DFT results

transition-state theory on r2SCAN+rVV10 gives an isolated Ru adatom at the B-type step (triangular microfacet) on Ir(111) (remark: this method missed its lab check on barriers; functionals disagree on its spin) a rate per path of hopping on the terrace (25 °C) of 1.2e+08 s⁻¹, a rate per path of hopping on the terrace (100 °C) of 8.6e+08 s⁻¹, a rate per path of hopping on the terrace (250 °C) of 8.2e+09 s⁻¹ and a rate per path of hopping on the terrace (400 °C) of 2.9e+10 s⁻¹.
B2GP-PLYP-D3(BJ)//ωB97X-D3(BJ) predicts that the reaction WFCl(g) → WF(g) + Cl(g) (remark: not checked against measurements; includes a large, rough spin-orbit shift; a ground state's spin is unsure) has a bond dissociation energy at 0 K of 5.00 eV.
PBE0-D3(BJ)//ωB97X-D3(BJ) predicts that the gas-phase dissociative ionization e⁻ + GaF3(NCMe) → GaF2(NCMe) + F⁺ + 2 e⁻ (NCMe: acetonitrile) (remark: not checked against measurements) has a thermochemical threshold energy at 0 K of 22.89 eV.
r2SCAN on r2SCAN+rVV10 geometries gives an m-HfO2 (001) slab in vacuum (P21/c, 6 cation layers) (2 O adsorbed as peroxide per 26 Å² cell on each surface) (remark: not checked against measurements) a surface energy (mean of both faces, relative to the crystal and free O2 at 0 K) of 2.17 J/m2, an energy relative to the bulk monoclinic (P21/c) phase and free O2 at 0 K of 594.4 meV per cation, an energy change from the bare film (per O added as a peroxide, taking up O2, negative if favorable) of 0.329 eV and a magnitude of the difference between its faces' vacuum levels of 0.00 eV.
rev-vdW-DF2 predicts that HI adsorbate on a clean TiN(100) substrate (coverage 0.86 per nm², reacted: split into I (on Ti) and H (on Ti), 1 I-H bond opened) (remark: the same calculation in r2SCAN+rVV10 missed its lab check; other products may be lower) has a reactive adsorption energy from the gas (negative if exothermic) of -1.53 eV.
detailed balance with unit sticking on RPBE//rev-vdW-DF2 predicts that adsorbed SiH3Cl on Mo(321) (remark: the same calculation in rev-vdW-DF2 missed its lab check on binding energies; some starts fell apart, so it may be short-lived) has a log10 of the desorption rate constant in s⁻¹ (200 °C) of 1.3, a log10 of the desorption rate constant in s⁻¹ (300 °C) of 4.0 and a log10 of the desorption rate constant in s⁻¹ (400 °C) of 5.8.
rev-vdW-DF2 gives the CH3CH2OH* + Cl* → CH3CH2O* + HCl* step on the (0001) surface of Co (remark: not checked against measurements) a reaction energy (each species adsorbed separately) of 0.98 eV.
r2SCAN meta-GGA gives an O atom (neighbours Zn at 1.95 Å (which has 4 O), In at 2.08 Å (5 O), In at 2.08 Å (5 O); 3.44 Å from the defect) at an O vacancy holding one H (charge 0; as H on metal; the missing O was bonded to 3 In and 1 Ga; nearest metals In at 1.9 Å, Zn at 2.1 Å, In at 2.3 Å, Ga at 3.0 Å and Ga at 3.5 Å) in amorphous InGaZnO4 of low density (5.53 g/cm³) (remark: not checked against measurements; a learned potential made the glass; this form is never the stable one in HSE06) an isotropic ¹⁷O hyperfine coupling of -50.4 MHz, a principal ¹⁷O hyperfine value (smallest in size) of -40.1 MHz, a principal ¹⁷O hyperfine value (middle in size) of -40.3 MHz and a principal ¹⁷O hyperfine value (largest in size) of -70.8 MHz.
RPBE predicts that nitrogen at the coincidence-lattice interface between the (001) faces of W and TiN (one solute per 0.80 nm² of interface, lattice-matched at 8:9 surface cells with a 45° twist, mismatch strain of -0.2% and -0.2% taken up by TiN) (remark: not checked against measurements; an idealized interface, with no sites tried inside the TiN) has a segregation energy from an interstitial site in bulk W (negative if bound) (most stable site) of -3.15 eV.
ωB97X-D3(BJ) predicts that the transition state of the gas-phase reaction CoCp(CO) + cyclo[NHSiH2NHSiH2] → CoH(cyclo[NSiH2NHSiH2])Cp(CO) (singlet path; second reactant: a molecular model of a silazane ring of two Si; surface modeled: silicon nitride) has a magnitude of the imaginary frequency of 1022 cm-1 and a total Hirshfeld charge on the first reactant's atoms of 0.19 e.
ωB97M-V//r2SCAN+rVV10 predicts that the reaction H* + H* → H2(g) (recombinative desorption) at neighbouring atoms of two dimers in one row (Si-H and Si-H) on Si(001)-(2×1)-H surface, one C atom located just below the surface reaction site (2.36 nm² slab cell) (remark: not checked against measurements) has a reaction energy (to the separated products) of 2.79 eV, a reaction energy (to the adsorbed products, before desorption) of 2.72 eV and a desorption energy of the gaseous product of 0.07 eV.
transition-state theory on HSE06-D3(BJ)//r2SCAN+rVV10 predicts that the reaction N-H* + HfCl4 → N-HfCl3* + HCl at a full inhibitor layer of acetic acid (bound by AcOH + NH2* → C2H3O2* + NH3; 4.3 per nm²), less one molecule per cell, on amorphous Si3N4 with 4.3 NH2 and 4.3 NH per nm² (1.16 nm² cell, gas at 10 Pa) (remark: not checked against measurements; its edge-sharing tetrahedra may be unusually reactive; one patch of a glass that a learned potential made; the slab has a lower form; with estimated vibrations) has a Arrhenius activation energy of the reaction from the adsorbed state (250 °C) of 1.58 eV, a log10 of the rate constant of the reaction from the adsorbed state in s⁻¹ (250 °C) of -2.1, a log10 of the reverse rate constant in s⁻¹ (250 °C) of 12.1 and a log10 of the reaction probability per collision (250 °C) of 0.0.